{"compound": "AlN (aluminum nitride)", "system": "Mn at the Al position (MnAl), charge +2, 2 unpaired electrons, no free-carrier scattering, 1e20 defects/cm³, averaged over directions", "method": "PBEsol (partly with r2SCAN force constants) + T-matrix and Boltzmann transport", "remark": "the same calculation in r2SCAN missed its lab check on dopants that give free carriers; the defect's scattering is probably a little low; leaves out scattering by the defect's spin or reorientation", "relative decrease in lattice thermal conductivity κL at room temperature [%]": 45, "increase in thermal resistivity at room temperature [m K/kW]": 2.6}
{"compound": "4L WSe2 (AbA/BcB/CbC/BaB)", "system": "sites lettered from the bottom, anions in capitals", "method": "HSE06-D3(BJ) on r2SCAN+rVV10 geometries", "remark": "not checked against measurements", "electrostatic potential offset between vacuum plateaus (top minus bottom) [mV]": -90.3, "2D electric polarization along the upward surface normal [pC/m]": -0.800}
{"compound": "gaseous InMe2(SMe)", "method": "PBE0-D3(BJ)", "r(In-C) between the central atom and the ligand [Å]": 2.151, "r(In-S) between the central atom and the ligand [Å]": 2.401, "IAO partial charge of the central In atom [e]": 0.88, "Bader partial charge on the In centre [e]": 1.23}
{"compound": "crystalline CoCl2", "space_group": "R-3m", "system": "etch reaction CoCl2(s) + HCOOH(g) → CoCl(HCOO)(g) + HCl(g)", "method": "HSE06-D3(BJ)//r2SCAN+rVV10", "remark": "only r2SCAN+rVV10 has a lab check's verdict", "overall reaction energy per atom removed [eV]": 2.60}
{"compound": "Ti(NMe2)4 adsorbed on Ru(0001), with a full layer of H in fcc hollows", "system": "coverage 0.99 per nm², reacted: TiC8H25N4 (with H from the surface, unbound)", "method": "vdW-DF2", "remark": "not checked against measurements; other products may be lower", "reactive adsorption energy E_ads vs. gas-phase adsorbate (more negative = stronger binding) [eV]": -1.09}
{"compound": "reaction of [Sn(OH)4(H2O)2] with C3H4O4 in water to give [Sn(C3H2O4)(OH)2(H2O)2] and 2 H2O", "system": "ligand, in any protonation state: malonate", "method": "LC-ωPBE-D3(BJ)/SMD//B3LYP-D4 with no outer waters", "remark": "not checked against measurements, and ωB97M-V/SMD's mean absolute error on binding constants is 8.1 log units", "log_10 K (25 °C)": 6.8}
{"compound": "bixbyite lanthana", "system": "H interstitial defect (H_{i})", "method": "DFT-r2SCAN", "Bader charge of the H atom in charge state +1 [e]": 0.55, "Bader charge of the H atom in charge state -1 [e]": -0.65}
{"compound": "alpha-quartz silica", "system": "C–Cu complex (C_{Si}–Cu_{i}), charge +2, spin 1/2, about C1 symmetry, nucleus: C with 3 O at 1.27 to 1.30 Å, part of the defect, 3.39 Å from the atom with the most spin", "method": "r2SCAN on HSE06 geometries", "remark": "in a test radical the isotropic part was over 25% off the all-electron value", "¹³C Fermi contact term a [MHz]": -0.05, "dipolar part of the ¹³C hyperfine interaction, (A∥ − A_iso)/2 [MHz]": 0.48}
{"compound": "a (110) superlattice of rutile TiO2 and GeO2", "system": "2 and 2 cation planes in turn, stress-free", "method": "DFT (LDA)", "remark": "not checked against measurements", "E_form from 0.5 rutile-type TiO2 + 0.5 rutile-type GeO2 [meV per formula unit]": 24.4}
{"compound": "CNC(CH3)NCHO on Ir(111)", "method": "optB88-vdW//rev-vdW-DF2", "remark": "the same calculation in rev-vdW-DF2 missed its lab check", "E_form using CH4, NH3, H2O and H2 gases as references [eV]": 4.51}
{"compound": "gas-phase conversion of InF3 to In(SiH3)F2 via silylation by SiH4 with release of HF", "method": "r2SCAN-D4//ωB97X-D3(BJ)", "remark": "not checked against measurements", "enthalpic barrier at 298 K from infinitely separated reactants along the singlet reaction path [kJ mol⁻¹]": 62.8}
{"compound": "polar o-Hf0.5Zr0.5O2 with 12.5% of the cations replaced by Yb and 3.12% of the O sites left vacant as compensation", "system": "stress-free, one quasi-random Hf14Zr14Yb4O62 cell, single domain, axis 1 the long one and 3 along the polarization as counted from fluorite", "method": "r2SCAN+rVV10", "remark": "not checked against measurements", "piezoelectric charge constant d31 [pm/V]": 2.6, "piezoelectric charge constant d32 [pm/V]": -3.5, "piezoelectric charge constant d15 [pm/V]": 3.8, "piezoelectric charge constant d24 [pm/V]": 10.4}
{"compound": "oxygen vacancy in 5:1:3 amorphous In-Ga-Zn oxide (In:Ga:Zn cation ratio)", "system": "168-atom sample no. 6", "method": "DD-PBE0 + transition-state theory with r2SCAN prefactors", "remark": "a learned potential made the glass; not checked against measurements", "activation energy for defect diffusion (charge +2, 100–400 °C) [eV]": 1.31, "log10 of the frequency factor D0 for diffusion in cm²/s, charge +2, 100–400 °C": 0.1}
{"compound": "isolated neutral C–Ir atom pair", "system": "lowest electronic state found, relative to the separate atoms", "method": "scalar-relativistic ωB97M-V", "remark": "not checked against measurements; lacks spin-orbit coupling, which matters here", "interaction potential at an internuclear distance of 0.8 Å [eV]": 123.0, "interaction potential at an internuclear distance of 0.9 Å [eV]": 67.16, "interaction potential at an internuclear distance of 1 Å [eV]": 35.15, "interaction potential at an internuclear distance of 1.1 Å [eV]": 16.49, "interaction potential at an internuclear distance of 1.2 Å [eV]": 5.522, "interaction potential at an internuclear distance of 1.3 Å [eV]": -0.816}
{"compound": "the aqueous cleavage of the Si-Si bond of Si(OH)3-SiH3 (a cluster model of silicon) by F⁻ with NH4⁺", "system": "3 further explicit waters, etchant at 1 mol/L, its parts already together, an alternative to the lowest path found, associative path", "method": "ωB97M-V/C-PCM//B3LYP-D4", "remark": "this method missed its lab check", "largest free energy barrier at 25 °C measured from the reactants or any preceding minimum [kJ mol⁻¹]": 52.0}
{"compound": "dissociation of aqueous [WO(C4H4O6)(OH)2(H2O)] into [WO2(C4H4O6)(OH)]⁻, H⁺ and H2O", "system": "ligand, in any protonation state: L-tartrate", "method": "r2SCAN-D4/SMD//B3LYP-D4 with 12 explicit outer waters", "remark": "the same calculation in ωB97M-V/SMD missed its lab check; the method's mean absolute error on like measurements is 2.6 log units", "pK_a at 25 °C": -1.2}